{"formula": "α-aluminium oxide", "case": "copper interstitial defect, charge +3, spin 1, about S6 symmetry, nucleus: Al with 6 O at 1.81 to 2.12 Å, 3.73 Å from the atom with the most spin, mean of 6 alike", "xc": "HSE06 hybrid DFT", "remark": "the isotropic part lacks core polarization", "²⁷Al isotropic hyperfine coupling constant [MHz]": -0.26, "axial part b of the aluminum-27 hyperfine interaction (A∥ = A_iso + 2b) [MHz]": 0.56}
{"formula": "2H-aluminum nitride", "case": "nitrogen-site chlorine, charge +1, spin 1/2, about Cs symmetry, nucleus: Al with 4 N at 1.87 to 1.90 Å, 3.32 Å from the atom with the most spin", "xc": "DD-PBE0 on HSE06 geometries", "remark": "the isotropic part lacks core polarization", "²⁷Al isotropic hyperfine coupling constant [MHz]": 41.7, "axial part b of the aluminum-27 hyperfine interaction (A∥ = A_iso + 2b) [MHz]": 1.54}